a-ZnSnO<sub>3</sub>, reaction Zn-O + H2O → Zn-OH + H-O of one molecule with one Zn-O bond, for cleavage of one typical Zn–O bond of length 2.06 Å, Zn center bound to 5 O, departing O bound to 2 Sn and 2 Zn, angles at O of 104°, 109° and 110° to the bond by transition-state theory on r2SCAN+rVV10 (remark: not checked against measurements; a learned potential made the glass; other bonds change too; the search is unsure in glasses with a metal; the highest of 2 saddles; the H passes by way of another atom; the energy may include a settling of the glass; a higher saddle may lie on the way; no tunnelling or back reaction) -> log₁₀ of the pseudo-first-order rate constant per bond in s⁻¹, in equilibrium with gas at 1 bar and 400 °C -5.2, log₁₀ of the pseudo-first-order rate constant per bond in s⁻¹, in equilibrium with gas at 1 bar and 900 °C -0.9